Simulation summary

## (11$\bar{2}$0) InB$_2$P$_2$As surface [P3m1, No. 156], film thickness 7.0 Å
HISS results
remark: doubtful: this k-mesh is coarse for a metal
ionization energy: 5.60 eV

## YCo$_2$BGe, (100) film, thickness ≈ 7 Å, indices referred to the ordered cell, Pt substituted for the outermost Co
optPBE-vdW results
WF: 4.30 eV

## Ba$_{12}$Al$_2$Zn [I4/m, No. 87]
PBEsol results
formation enthalpy: -0.07 eV per atom

## AlSCl [P2$_1$/m, No. 11], substitutional mercury impurity at the aluminum site (HgAl), 1 out of 8
r2SCAN results
M$_{tot}$ per cell: 0.999 Bohr magnetons
maximum atom-resolved spin moment: 0.446 Bohr magnetons

## NbRh$_2$Zn [I4/mmm, No. 139]
PBEsol results
Θ$_D$ (elastic): 385.1 K

## KRuO$_3$ [R$\bar{3}$m, No. 166]
PBEsol results
bulk elastic modulus: 71 GPa

## Cd$_3$Zn$_2$SeTe$_4$ [I$\bar{4}$m2, No. 119]
PBEsol results
remark: without LO-TO splitting
highest phonon wavenumber at q = 0 (without LO–TO splitting): 191 1/cm

## Sc2In3 [P4/m], (100) surface, 10.6 Å film
HISS results
electronic density of states near the Fermi level (within about 0.2 eV): 0.518 states/eV per atom

## P$_4$N$_3$Cl$_{11}$ [R3, No. 146], substitutional sulfur impurity at the nitrogen site (SN), 1 out of 6
SCAN0 results
remark: doubtful
theoretical widest band gap in the vicinity of the Fermi level: 2.852 eV

## (110) VMnRuZn surface [F$\bar{4}$3m, No. 216], film thickness 8.3 Å
r2SCAN+rVV10 results
remark: doubtful
electronic density of states near the Fermi level (within about 0.2 eV): 0.611 states/eV per atom
spin polarization near the Fermi level: -22.64 %
maximum atom-resolved spin moment: 4.004 Bohr magnetons

## MgPt$_7$ [Fm$\bar{3}$m, No. 225], substitutional silver impurity at the platinum site (AgPt) (next to 12 Pt), 1 out of 28
LDA results
electronic density of states near the Fermi level (within about 0.4 eV): 1.015 states/eV per atom

## (110) Ru$_4$NiAl$_5$ surface [P4/mmm, No. 123], film thickness 8.4 Å
r2SCAN results
surface energy per unit area: 2.33 J/m2

## ScPdNi2 [P4/mmm]
BLYP results
electronic density of states near the Fermi level (within about 0.4 eV): 0.925 states/eV per atom
spin polarization near the Fermi level: -19.90 %
maximum atom-resolved spin moment: 0.180 Bohr magnetons

## (110) LaSO surface [Cmce, No. 64], film thickness 10.7 Å
PBEsol+D3(BJ) results
remark: doubtful: it includes the strain energy of another functional's geometry
surface energy per unit area: 1.42 J/m2

## thallium nickelate (TlNiO$_3$) [Pnma, No. 62], (001) slab, film thickness 7.8 Å
HSE06 results
ionization energy: 6.89 eV

## Sr$_4$Pt$_2$Pd [R$\bar{3}$m, No. 166]
PBEsol results
average volume per atom: 27.3 A^3/atom

## Sc$_3$Ru$_2$IrAl$_3$ [P$\bar{6}$2m, No. 189], neutral vacant scandium site (VSc), 27 atoms per supercell
r2SCAN results
electronic density of states near the Fermi level (within about 0.4 eV): 0.556 states/eV per atom

## Y5TeSe5 [C2/m]
SevenNet-0 (machine-learned potential) results
average volume per atom: 27.0 A^3/atom

## Zr$_3$GeO$_8$ [I$\bar{4}$2m, No. 121], substitutional platinum impurity at the zirconium site (PtZr) (4-fold site), 1 out of 12
vdW-DF-cx results
remark: doubtful: it includes the strain energy of another functional's geometry
substitution energy: 10.56 eV

## TiCoCu [P4/nmm, No. 129]
PBEsol+DMFT results
largest persistent d-electron local moment in the paramagnet: 0.364 Bohr magnetons
max. d-shell μ$_{inst}$: 1.616 Bohr magnetons

## copper monoxide (CuO) [P4$_2$/mmc, No. 131], substitutional germanium impurity at the oxygen site (GeO), 5% Ge-doped
HISS results
electronic density of states near the Fermi level (within about 0.4 eV): 0.284 states/eV per atom

## (11$\bar{2}$0) RbCrSe$_2$ surface [R$\bar{3}$m, No. 166], film thickness 7.6 Å
PBEsol results
EA: 3.14 eV

## Ti$_6$Al$_2$P [P$\bar{6}$2m, No. 189], neutral vacant titanium site (VTi) (14-fold site), 54-atom cell, μ$_i$ = μ$_i$(pure element)
optB86b-vdW results
remark: doubtful: it includes the strain energy of another functional's geometry
formation energy E$_f$: 2.78 eV

## (110) Y$_8$Zn$_2$In surface [C2/m, No. 12], film thickness 4.8 Å
PBEsol results
electronic density of states near the Fermi level (within about 0.2 eV): 1.460 states/eV per atom